Simulation summary

binary-encounter-Bethe (BEB) theory on G0W0 levels//ωB97X-D3(BJ) gives gaseous ZrCl4(C2H4) (name: tetrachloro(ethylene)zirconium) (remark: not checked against measurements) a Maxwellian electron-impact ionization rate coefficient at Te = 2 eV of 3.9e-16 m³/s, a Maxwellian electron-impact ionization rate coefficient at Te = 3 eV of 4e-15 m³/s, a Maxwellian electron-impact ionization rate coefficient at Te = 5 eV of 3e-14 m³/s and a Maxwellian electron-impact ionization rate coefficient at Te = 10 eV of 1.6e-13 m³/s. binary-encounter-Bethe (BEB) theory on G0W0 levels//ωB97X-D3(BJ) gives gaseous SiH2Et (name: ethyldihydridosilicon) (remark: not checked against measurements) a Maxwellian electron-impact ionization rate coefficient at Te = 2 eV of 4e-16 m³/s, a Maxwellian electron-impact ionization rate coefficient at Te = 3 eV of 2.8e-15 m³/s, a Maxwellian electron-impact ionization rate coefficient at Te = 5 eV of 1.6e-14 m³/s and a Maxwellian electron-impact ionization rate coefficient at Te = 10 eV of 8e-14 m³/s.